Computed values

Ti2Rh3Au (P2/m) by DFT (r2SCAN) (remark: doubtful: the cell and its end members may not have kept one structure) => energy relative to the composition-weighted average of TiRh2 and TiAu2 in their Cmmm forms -13.49 meV/atom
Ti4RhAu7 (C2/m) by DFT (PBEsol) => energy relative to the composition-weighted average of TiRh2 and TiAu2 in their Cmmm forms 12.44 meV/atom, Hill-averaged Poisson ratio 0.377, longitudinal wave speed cL in a polycrystal 4.027 km/s, transverse wave speed cT in a polycrystalline solid 1.790 km/s, Debye temperature derived from elastic moduli 237.2 K